Computed values

r²SCAN gives zinc-blende BP [F-43m] an isochoric specific heat capacity (298 K) of 0.690 kJ/(kg K). r2SCAN+U predicts that AlVO3 [P-1] has an isochoric specific heat capacity (298 K) of 0.687 kJ/(kg K). r2SCAN+rVV10 predicts that BaCa$_{2}$SbP [P4mm] has an isochoric specific heat capacity (298 K) of 0.319 kJ/(kg K). r2SCAN+rVV10 gives ordered RbI$_{0.5}$Br$_{0.375}$Cl$_{0.125}$ [R$\bar{3}$m] an isochoric specific heat capacity (298 K) of 0.269 kJ/(kg K). r2SCAN+rVV10 predicts that CuInSiSe$_{4}$ [I$\bar{4}$] has an isochoric specific heat capacity (298 K) of 0.310 kJ/(kg K). r2SCAN+rVV10 predicts that stibioclaudetite (SbAsO$_{3}$) has an isochoric specific heat capacity (298 K) of 0.396 kJ/(kg K). r2SCAN+U gives Ni2HfGeO6 [R3] an isochoric specific heat capacity (298 K) of 0.405 kJ/(kg K). r2SCAN+rVV10 predicts that SnGeS2 [Pmc21] has an isochoric specific heat capacity (298 K) of 0.366 kJ/(kg K). r²SCAN gives Cu$_{2}$FeSiSe$_{4}$ [I$\bar{4}$2m] an isochoric specific heat capacity (298 K) of 0.352 kJ/(kg K). r2SCAN+U gives Sc$_{2}$TiVO$_{6}$ [R3] an isochoric specific heat capacity (298 K) of 0.664 kJ/(kg K). r²SCAN predicts that RaF2 [Fm-3m] has an isochoric specific heat capacity (298 K) of 0.267 kJ/(kg K). r2SCAN+U+rVV10 gives NH$_{4}$FeBr$_{3}$ [P1] an isochoric specific heat capacity (298 K) of 0.463 kJ/(kg K).